DFT results

TiSi2Se6 [#162] was studied in vdW-DF2, where its softest optical mode frequency at q = 0 (negative if unstable) equals -25.29 1/cm.
Within PBEsol+D4, In2Al2PAs3 [P-4m2] (+2% biaxial strain in the (110) plane) is found to have a softest optical mode frequency at q = 0 (negative if unstable) of 53.97 1/cm.
BaSrCuAg [F-43m] was studied in HSE06, where its softest optical mode frequency at q = 0 (negative if unstable) equals 51.96 1/cm.
Within HSE06, Zr2Ge [#140] is found to have a softest optical mode frequency at q = 0 (negative if unstable) of 128.4 1/cm.
MgZn7SSe7 [P3m1] was studied in r²SCAN, where its softest optical mode frequency at q = 0 (negative if unstable) equals 24.33 1/cm.
Within r²SCAN, BaCa2Br6 [P-31m] (-1.2% uniaxial strain along [0001]) is found to have a softest optical mode frequency at q = 0 (negative if unstable) of 22.20 1/cm.
PbRhF6 [#148] was studied in PBEsol, where its softest optical mode frequency at q = 0 (negative if unstable) equals 91.65 1/cm.
Ca2ZnNSb [#123] was studied in r²SCAN, where its softest optical mode frequency at q = 0 (negative if unstable) equals 43.30 1/cm.
Mg3BN3 [P4/mmm] (+2% uniaxial strain along [001], other dimensions held) was studied in PBEsol, where its softest optical mode frequency at q = 0 (negative if unstable) equals 153.3 1/cm.
Within PBEsol, MgLa2Al [Fm-3m] (on the lattice of MgY2Al) is found to have a softest optical mode frequency at q = 0 (negative if unstable) of 144.2 1/cm.
Cu2ZnSiS3Se [#8] was studied in PBEsol, where its softest optical mode frequency at q = 0 (negative if unstable) equals 75.03 1/cm.
Within PBEsol, AgCuZnSiTe4 [#82] is found to have a softest optical mode frequency at q = 0 (negative if unstable) of 41.44 1/cm, a lattice thermal conductivity at 300 K, averaged over x, y and z of 3.469 W m-1 K-1, a κ_L (⊥ c, 300 K) of 3.680 W m-1 K-1, a phonon thermal conductivity along the c-axis at 300 K of 3.046 W m-1 K-1 and a mean phonon thermal conductivity κ_ph at 300 K, excluding phonon-isotope scattering of 3.520 W m-1 K-1.
Within PET-MAD-S 1.6 (machine-learned potential), MgCdHgS3 [#44] is found to have a softest optical mode frequency at q = 0 (negative if unstable) of 32.82 1/cm, a lattice thermal conductivity at 300 K, averaged over x, y and z of 1.996 W m-1 K-1 and a mean phonon thermal conductivity κ_ph at 300 K, excluding phonon-isotope scattering of 2.051 W m-1 K-1.
LiSr2PO [P4/mmm] was studied in PBEsol, where its softest optical mode frequency at q = 0 (negative if unstable) equals 67.24 1/cm.
Within Stillinger-Weber (force field), Zn7Se5Te2 [#160] is found to have a softest optical mode frequency at q = 0 (negative if unstable) of 27.98 1/cm.
Fe3Si4 [#139] was studied in PBEsol, where its softest optical mode frequency at q = 0 (negative if unstable) equals 87.88 1/cm.